Simulation summary

We ran r²SCAN+rVV10 on substitutional Ce on the Mo site in 2H-MoSe2 (P63/mmc) (remark: the spin is unsure) and found that its unpaired electron number in the q = -1 state is 1, its unpaired electron number in the q = -2 state is 0.0 and its local magnetic moment on the Ce atom in charge state -1, within its PAW sphere is 0.10 μB.
We ran HISS on an O vacancy defect in cubic Sc2O3 (net magnetization 0 μB (q = 0), 1 μB (q = -1)) (remark: such values missed their lab check) and found that its E_opt (vertical), electron photoionization to the conduction band from charge -1 is 1.31 eV and its vertical emission energy for radiative capture of a hole by the defect in charge state -1 is 5.34 eV.
We ran r²SCAN ΔSCF on substitutional Ge on the La site next to substitutional Ge on the La site in A-type La2O3 (charge -2, on the O site with 4 La at 2.37 to 2.45 Å, atom: Ge with 3 O at 1.83 to 2.10 Å, part of the defect) (remark: such values missed their lab check) and found that its Ge 2p binding energy minus that of germanium substituting for lanthanum in charge state +1 is -1.53 eV, its Ge 2p initial-state CLS vs. Ge_La (q = +1) is -1.29 eV and its Ge 2p XPS shift due to final-state effects (referenced to germanium substituting for lanthanum in the +1 charge state) is -0.24 eV.
When an O atom (neighbours Ga at 1.80 Å (which has 4 O), Ga at 1.97 Å (5 O), Zn at 2.03 Å (4 O), Zn at 2.49 Å (5 O); 2.17 Å from the defect) at an O vacancy (charge +2; the missing O was bonded to 2 Ga and 2 Zn; nearest metals Ga at 2.1 Å, Zn at 2.2 Å, Zn at 2.5 Å, Ga at 2.6 Å and Ga at 3.4 Å) in amorphous In-Ga-Zn oxide (In:Ga:Zn = 1:2:1) is calculated with r²SCAN ΔSCF (remark: not checked against measurements; a learned potential made the glass; without the cell's charged background, about 0.2 eV higher per unit of positive charge), the ΔEB(O 1s) with respect to the pristine-film O average is 0.43 eV.
When the gas-phase abstraction Ir(EtCp)(CO)2 + CH3 → Ir(cyclo[C(CHCH3)CHCHCHCH])(CO)2 + CH4 is calculated with ωB97M-V//ωB97X-D3(BJ), the Eckart tunnelling correction κ for the highest-energy TS at 100 °C is 7.5, the Eckart tunnelling correction κ for the highest-energy TS at 200 °C is 3.3, the Eckart tunnelling correction κ for the highest-energy TS at 300 °C is 2.2 and the Eckart tunnelling correction κ for the highest-energy TS at 400 °C is 1.8.
We ran ωB97M-V/SMD//B3LYP-D4 on the aqueous-phase reaction in which HO2⁻ oxidizes the Ge-Ge bond of the germanium model cluster GeF3-GeH3 (with 3 extra water molecules treated explicitly, 1 mol L⁻¹ etchant, oxidation via a multistep mechanism) (remark: this method missed its lab check; probably too high, as this functional overestimates saddles with a long O-O bond; ωB97M-V's barriers for Ge and SiGe are far above those from measured etch rates) and found that its log10 of the bimolecular Eyring rate constant per bond (L mol⁻¹ s⁻¹, 25 °C, dilute limit) is 8.6.
We ran HSE06 hybrid DFT on substitutional Pt next to Li at an interstitial site in diamond cubic Si (ground-state configuration in each charge state) (remark: the spin is unsure) and found that its formation enthalpy change ΔHf of the defect (q = +1, EF = E_VBM) at -1.5% hydrostatic volumetric strain is 33 meV, its formation enthalpy change ΔHf of the defect (q = +1, EF = E_VBM) at +1.5% hydrostatic volumetric strain is -33 meV, its E_f(ε) − E_f(0) for charge state q = +1 with EF at the VBM, biaxial strain ε = -2% in the (001) plane, most favorable orientation is -114 meV, its E_f(ε) − E_f(0) for charge state q = +1 with EF at the VBM, biaxial strain ε = +2% in the (001) plane, most favorable orientation is -46 meV, its change in defect formation energy at -1% strain under uniaxial stress along [110] for charge state +1, most favorable orientation, Fermi level at the VBM is 38 meV and its change in defect formation energy at +1% strain under uniaxial stress along [110] for charge state +1, most favorable orientation, Fermi level at the VBM is -90 meV.
When a single Mg adatom at a close-packed step of Ta(110) is calculated with r²SCAN+rVV10 (remark: the slab's magnetism may be an artefact), the step attachment energy at the ascending step edge, relative to the terrace (negative if bound to the step) is -0.459 eV.
We ran transition-state theory on RPBE//r²SCAN+rVV10 on the etch step CCl4(g) → CCl3 (on 2 Ni) + Cl (on 1 Ni), where the CCl3 is held only through its Cl, with no bond from its C to the surface (CCl4 breaking its C-Cl bond) on NiO(100) at zero adsorbate coverage (1.38 nm² surface cell) (remark: not checked against measurements; a spin crossing wasn't calculated; no Hubbard U) and found that its log10 r (r in s⁻¹ per free site) from the gas phase at 1 Torr, 25 °C is -11.7, its log10 r (r in s⁻¹ per free site) from the gas phase at 1 Torr, 250 °C is -5.6 and its log10 r (r in s⁻¹ per free site) from the gas phase at 1 Torr, 600 °C is -2.2.
When Pca2₁ ZrO2 ((101) thin film, -1% biaxial misfit strain, collective polarization reversal with O²⁻ moving across the cation layers, via space group Pbcm) is calculated with DFT (PBEsol) (remark: not checked against measurements), the energy barrier for polarization reversal is 127.4 meV per formula unit and the c-axis spontaneous polarization, half the polarization change on switching is 65.1 μC/cm2.
When the gas-phase formation of MoH2F4 and HF from MoHF5 and H2 by protonolysis is calculated with PW6B95-D3(BJ) on a saddle from the learned potential OrbMol-v2 (remark: not checked against measurements; DFT didn't confirm this saddle), the relative electronic energy ΔE of the singlet TS (separated reactants as zero) is 93.5 kJ mol⁻¹.
We ran r2SCAN meta-GGA on Si3Ge (space group P-4m2) in which Sb replaces 1.04% of the Si atoms (3.8×10²⁰ cm⁻³) (ordered alloy host, neutral dopants in a periodic supercell, site with 2 Si and 2 Ge neighbors, lattice fixed at undoped r2SCAN values, C2v site, without spin-orbit coupling) (remark: not checked against measurements; another form is close in energy, and other methods may prefer it) and found that its electron–dopant scattering potential (rms matrix element × cell volume) for states 0.57 Å⁻¹ apart and 0.21 eV from the band edge is 4 eV Å³.